Formula  Symmetry  Case  Theory  E_vac − E_VBM [eV]  expt.
SrZnO₂ (strontium zincate)  I-42d  (110) surface  DFT (r2SCAN)  3.87  -
NaYTe₂(0001)  R-3m  -  r²SCAN+rVV10  3.20  -
SrLaAlTiO₆(100)  P4bm  -  DFT (r2SCAN)  6.30  -
BaHfN₂(001)  P4/nmm  -  DFT (PBEsol)  2.16  -
MoSi₂P₄(0001)  R3m  -  DFT (r2SCAN)  5.42  -
RaSrTa₂O₇(001)  Immm  -  DFT (r2SCAN)  4.02  -
Cu2O  C2/m  (401) surface  r²SCAN+U+rVV10  6.03  Cu2O (Pn-3m): ionisation energy = 5.15 eV (photoemission threshold)
Zr₃O₅Cl₂(001)  C2/m  -  DFT (r2SCAN)  8.46  -
Mn₃AlI₇(0001)  R-3  -  r²SCAN+U+rVV10  5.38  -
Ba₃SiO(100)  Pnma  -  r²SCAN+rVV10  1.78  -
BAs (boron monoarsenide)  R-3m  (01-12) surface  r²SCAN+rVV10  5.18  -
Ruddlesden–Popper Ba₃Sn₂O₇(001)  -  -  DFT (r2SCAN)  3.89  -
Gd₃InO₆(21-34)  R-3  -  DFT (r2SCAN)  4.67  -
HfZrN2IBr  P21/m  (001) surface  DFT (r2SCAN)  6.38  -
TiSi₂N₄(0001)  P-3m1  -  DFT (r2SCAN)  6.19  -
Ca₇CuZn₈O₁₆(010)  Pmn2₁  -  DFT (PBEsol)  5.88  -